DD-PBE0 on HSE06 geometries predicts that the complex formed by substitutional Al and substitutional S in silicon (charge 0, spin 1/2, about Cs symmetry, nucleus: Si with 4 Si at 2.35 to 2.36 Å, 5.77 Å from the atom with the most spin, mean of 2 alike) (remark: the isotropic part lacks core polarization) has an isotropic ²⁹Si hyperfine coupling a of -30.4 MHz and an axial ²⁹Si hyperfine coupling b (A∥ = a + 2b) of -1.47 MHz.

HSE06 predicts that a H interstitial defect in β-silicon carbide (3C polytype, charge 0, spin 1/2, about Cs symmetry, nucleus: Si with 1 H at 1.66 Å and 3 C at 1.82 Å, with the most spin) (remark: this charge is never the stable one; the cell is far too small for this state; the isotropic part lacks core polarization) has an isotropic ²⁹Si hyperfine coupling a of -43.7 MHz and an axial ²⁹Si hyperfine coupling b (A∥ = a + 2b) of -19.3 MHz.